{"compound": "Ta3Ga", "space_group": "Pm-3n", "method": "DFT (PBEsol)", "bulk elastic modulus [GPa]": 194}
{"compound": "rhombohedral Ca₂ZrPbO₆", "space_group": "R3, No. 146", "method": "SevenNet-0 (machine-learned potential)", "bulk elastic modulus [GPa]": 118}